Computed values

freestanding (010)-oriented antipolar Pbca HfO2 thin film with a thickness of 6 cation layers, reference cell for hkl: 10.0 × 5.2 × 5.0 Å, adsorbate loading per face: 5 H2O per 50 Å² by one-shot HSE06 on r²SCAN+rVV10 orbitals and geometries (remark: not checked against measurements) → formation energy relative to monoclinic P21/c bulk and gas-phase H2O at 0 K 21.3 meV per cation, total energy of the corresponding bulk phase relative to the bulk m-phase (P21/c) 56.9 meV per cation
silicon substituted on the hafnium site at the 180° domain wall on (010) in ferroelectric Pca2_1 Hf0.5Zr0.5O2, with the tetragonal pattern kept and the polar layers in register, cations ordered in planes that alternate along c, at -2% biaxial strain across the polar axis, charge 0, defect at (0, 0, 0) of the non-polar parent's cell, one defect per 53 Å² of wall, wall moving with oxygen staying in its cation tetrahedron by PBEsol on r²SCAN+rVV10 geometries (remark: not checked against measurements; the wall slides freely from some places; corrected for a drift in the clean cell's energy) → activation energy of the single wall step that crosses the defect, taken in the easier direction 0.115 eV, barrier to the wall stepping through the defect in the less favorable direction 0.402 eV, overall barrier to wall passage through the defect, lower-barrier direction 0.804 eV, overall activation energy for the domain wall to cross the defect, harder direction 0.809 eV
amorphous phase of In-Ga-Zn-O with 1:4:1 cation stoichiometry, Ga atom (bonded to 5 O at 1.90 to 1.99 Å), no defects, quench #2 by HSE06 on r²SCAN geometries (remark: such values missed their lab check; a learned potential made the glass) → quadrupole interaction constant C_Q of the ⁷¹Ga nucleus 21.5 MHz
a-TiO2 with a surface OH coverage of 4.1 per nm², reaction O-H* + Ru(tmm)(CO)3 → O-Ru(CO)3(tmm·H)* (Ru(tmm)(CO)3 = tricarbonyl(trimethylenemethane)ruthenium) at a full inhibitor layer of trimethoxy(propyl)silane (bound by Si(nPr)(OMe)3 + H* → SiC5H13O2* + CH4O; 2.0 per nm²), in-plane cell area 1.46 nm² by ωB97M-V//r²SCAN+rVV10 (remark: not checked against measurements; one patch of a glass that a learned potential made) → ETS − E(separated reactants) 1.39 eV, activation energy from the adsorbed state 2.11 eV, energy change of reaction from isolated reactants to adsorbed products -0.17 eV
amorphous MoO3 with 4.1 OH per nm² (a model of molybdenum's native oxide), reaction HfCp2Me2 → HfC12H16* (in which its Hf-C bond parts; HfCp2Me2 = bis(cyclopentadienyl)dimethylhafnium), 1.46 nm² cell by optB88-vdW//r²SCAN+rVV10 (remark: not checked against measurements; one patch of a glass that a learned potential made) → energy change of reaction from isolated reactants to adsorbed products -3.49 eV
bare Ru(0001), reaction Ru(dmbd)(CO)3 → C9H9O3Ru* + H* (by C-H scission; Ru(dmbd)(CO)3 = tricarbonyl(2,3-dimethylbutadiene)ruthenium) at a full inhibitor layer of acetic acid (bound by AcOH → C2H3O2* + ½ H2; 7.6 per nm²), 1.57 nm² cell by rev-vdW-DF2//r²SCAN+rVV10 (remark: not checked against measurements; from a constrained structure, not a true saddle; the inhibitors move aside, over an unknown barrier) → ETS − E(separated reactants) 5.04 eV, activation energy from the adsorbed state 5.40 eV, ΔE‡ shift of the TS level by the inhibitor (inhibited − uninhibited, best site on each) 8.22 eV
Mo(110) (clean surface), reaction Ru(EtCp)2 → Ru(EtCp)* + EtCp* (Ru(EtCp)2 = bis(ethylcyclopentadienyl)ruthenium) at a full inhibitor layer of 3-hexyne (bound by hexyne → C6H9* + ½ H2; 3.3 per nm²), in-plane cell area 1.54 nm², pressure of the gas 10 Pa by transition-state theory on optB88-vdW//r²SCAN+rVV10 (remark: not checked against measurements; from a constrained structure, not a true saddle; the inhibitors move aside, over an unknown barrier; with estimated vibrations) → base-10 logarithm of the unimolecular rate constant from the adsorbed state in s⁻¹ at 250 °C -46.6
hydroxylated α-cristobalite SiO2(101) with 4.9 single silanols per nm², reaction O-SiH(NMe2)2* + H → O-SiH(NMe2)* + HNMe2 (ligand's removal by a hydrogen atom; following O-H* + SiH(NMe2)3 → O-SiH(NMe2)2* + HNMe2; the grafted Si is bonded to one O of the surface), in-plane supercell area 1.63 nm² by HSE06-D3(BJ)//r²SCAN+rVV10 with a ωB97M-V cluster correction (remark: not checked against measurements; the saddle covers only part of the step) → activation barrier relative to the adsorbed state 0.51 eV, saddle-point energy relative to the separated reactants 0.56 eV, ΔE‡_overall, largest rise from any state to a subsequent one, desorption step included 0.56 eV
germanium–tungsten neutral-atom pair in isolation, CM-frame energies, classical scattering off the repulsive wall of the lowest electronic state found by scalar-relativistic MP2 (remark: not checked against measurements; less sure, as one determinant describes the pair poorly) → diffusion cross-section Q⁽¹⁾ at E = 100 eV 4.56 Å²
slab model of the tetragonal Hf0.5Zr0.5O2 (001) surface (P42/nmc, free-standing, 7 cation layers), indices defined for lattice constants 3.6, 3.6, 5.2 Å, hafnium and zirconium occupying alternate planes, nothing adsorbed by PBEsol on r²SCAN+rVV10 geometries (remark: not checked against measurements) → surface energy per unit area (mean of both faces) 1.39 J m-2, ΔE vs. bulk monoclinic (P21/c) 425.0 meV per cation, total energy of the corresponding bulk phase relative to the bulk m-phase (P21/c) 106.7 meV per cation, absolute vacuum-level difference between the two surfaces 0.01 eV
amorphous HfO2/amorphous Al2O3 heterostructure, Hf atom (bonded to 6 O at 1.98 to 2.65 Å and 1 Al at 2.90 Å; 1.8 Å from the defect's centre; 0.3 Å into the amorphous HfO2 from the interface) at an O vacancy (charge 0; 0.5 Å into the amorphous Al2O3 from the interface) in a stack by PBEsol ΔSCF on HSE06 geometries (remark: atoms' shifts narrowly missed their lab check; one small model of the interface; the frozen core made Hf's shifts 21% too large in test molecules) → defect-induced shift in the Hf 4f binding energy of the same atom -0.46 eV, ΔEB^initial(Hf 4f) vs. the same atom without the defect -0.17 eV, final-state relaxation contribution to the Hf 4f BE shift vs. the same atom with no defect -0.29 eV
reaction Al(hfac)Cl2* → Al(hfac)Cl* + Cl* on Al-terminated θ-CuAl2(001), hfac: hexafluoroacetylacetonate by RPBE//rev-vdW-DF2 (remark: this method puts whole depositions too far uphill) → ΔE of reaction with adsorbates at infinite separation -0.35 eV
dissociative attachment process e + Sn(GeH3)Cl3 → Cl + Sn(GeH3)Cl2⁻ in the gas phase by PBE0-D3(BJ)//ωB97X-D3(BJ) (remark: not checked against measurements) → thermodynamic threshold (T = 0 K) 0.42 eV
substitutional B–Sc pair on Al sites at the 180° (11-20) domain wall of wurtzite AlN, armchair IDB, q = 0, defect sites (0.333, 0.667, 0) and (-0.667, -0.333, 0) in the nonpolar reference cell, 1 complex per 107 Å² of boundary, IDB constrained to migrate as a flat plane by HSE06 on r²SCAN+rVV10 geometries (remark: not checked against measurements) → overall barrier to wall passage through the defect, lower-barrier direction 2.271 eV, overall activation energy for the domain wall to cross the defect, harder direction 2.271 eV, barrier to domain-wall motion in the defect-free reference, same wall area 2.017 eV
[Y(OH)(H2O)7]2+ (solvent: water), singlet complex with a dodecahedral structure by B3LYP-D4/C-PCM with no outer waters → bond length r(O-H) at the H bearing the most positive charge 0.971 angstrom, zero point energy EZP 473.3 kJ/mol, coordination number of the Y center 8
wurtzite AlN containing 25 at.% scandium relative to total cations, (0001) layer biaxially strained by 0%, one Al36Sc12N48 quasirandom cell, no configurational averaging by r²SCAN+rVV10 → mean qB(Al) 2.50 e, mean qB(Sc) 1.88 e, mean qB(N) -2.34 e